DFT results

When neutral antisite sulfur on the tellurium sublattice (site 1 of 2) in Pd2Te2SeS [P21] (periodic cell with 24 atoms) is calculated with rev-vdW-DF2, the calculated occupied-unoccupied gap is 0.000 eV.
We ran MN15 on Au substituting for Hg in MgHgZnS3 [C2] (1 in 5) and found that its calculated occupied-unoccupied gap is 2.380 eV, its net spin magnetic moment per cell is 1 μ_B and its highest spin magnetic moment among all atomic sites is 0.327 μ_B.
We ran DFT-HSE06 on a neutral phosphorus monovacancy (site 3 of 8) in In3Al5P8 [R3m] (periodic cell with 48 atoms) and found that its calculated occupied-unoccupied gap is 0.000 eV and its highest spin magnetic moment among all atomic sites is 0.115 μ_B.
When RuCuAl [F-43m] is calculated with r2SCAN+SOC, the calculated occupied-unoccupied gap is 0.000 eV.
When chalcopyrite ZnGeAs2 [I-42d] is calculated with vdW-DF2, the calculated occupied-unoccupied gap is 0.044 eV.
We ran DFT-PBEsol on a neutral zinc monovacancy (next to 1 Se and 3 Te) in HgZn2Se2Te [P3m1] (periodic cell with 24 atoms) and found that its calculated occupied-unoccupied gap is 0.000 eV.
We ran M05-2X on a neutral tantalum monovacancy in KTaO3 [Cmmm] (periodic cell with 40 atoms) and found that its calculated occupied-unoccupied gap is 6.416 eV, its net spin magnetic moment per cell is 1 μ_B and its highest spin magnetic moment among all atomic sites is 0.407 μ_B.
We ran WC on monoclinic Sr2CoWO6 and found that its calculated occupied-unoccupied gap is 0.000 eV.
When NiSb15Te12 [Cm] is calculated with DFT-PBEsol, the calculated occupied-unoccupied gap is 0.000 eV.
When a bismuth substitutional on arsenic (site 4 of 6) in In3Ga2AlAs6 [Pm] (1 out of 24) is calculated with r2SCAN+D3(BJ)-ATM, the calculated occupied-unoccupied gap is 0.151 eV.
When Zn substituting for In (next to 4 As) in In6PAs3Sb2 [P-4m2] (1 in 12) is calculated with DFT-r2SCAN, the calculated occupied-unoccupied gap is 0.000 eV.
We ran DFT (LDA) on a sulfur substitutional on arsenic (site 2 of 6) in In6GaPAs6 [Cm] (1 out of 18) and found that its calculated occupied-unoccupied gap is 0.000 eV.